First-principles data

Within DFT-HSE06, a (110) surface slab of K2NaZnF6 (about 9 Å thick, with Br for the outermost F) (remark: doubtful) is found to have a workfunction of 6.48 eV.
Within DFT-PBEsol, rhombohedral SrCaNI(11-20) surface in #166 (9.6 Å film) is found to have an electron affinity of 2.26 eV.
rhombohedral SrMgPd2 in #166 was studied in DFT-r2SCAN, where its lattice constant a equals 4.533 Å, its c lattice constant equals 15.66 Å, its mass density equals 5.805 g/cm3, its average distance from each atom to its closest neighbor equals 2.785 Å and its shortest interatomic distance d_min equals 2.669 Å.
orthorhombic SrAu2ZnGa in #22 was studied in DFT-r2SCAN, where its mean atomic volume equals 21.6 A^3/atom.
Cu2NiAu3Ag3In6 in R3 was studied in BLYP (remark: doubtful: it includes the strain energy of another functional's geometry), where its ΔEf equals 0.06 eV/atom.
Within PET-OMat-S (machine-learned potential), an iodine dopant on a selenium site (3-fold site) in gamma-Sr2GeSe4 (1 in 16) is found to have a substitution energy of 0.27 eV.
orthorhombic ZrTiSi4 in #51 was studied in DFT-PBEsol, where its mean atomic volume equals 15.1 A^3/atom.
tetragonal Sc2HfGe2(100) surface in #127 (10.7 Å film) was studied in HSEsol, where its density of electronic states g(E) within roughly 0.2 eV on either side of the Fermi level equals 0.815 states/eV per atom.